Calculations on the W_2 cluster on a 1T-PtSe2 monolayer (most stable structure located, not reacted with the substrate) with r²SCAN+rVV10 (remark: this method missed its lab check; rests on an intact structure that is metastable against reacting with the surface; the flat form isn't level) yield a ΔE per atom relative to bulk metal of 4.95 eV and a cluster binding energy per atom with respect to atoms in vacuum (> 0 if bound) of 3.40 eV.
Calculations on a 3-atom W cluster on monolayer MoTe2 (lowest form found, unreacted with the surface) with GGA-PBEsol (remark: the same calculation in r2SCAN+rVV10 missed its lab check; the flat form isn't level) yield a ΔE per atom relative to bulk metal of 4.43 eV and a cluster binding energy per atom with respect to atoms in vacuum (> 0 if bound) of 4.71 eV.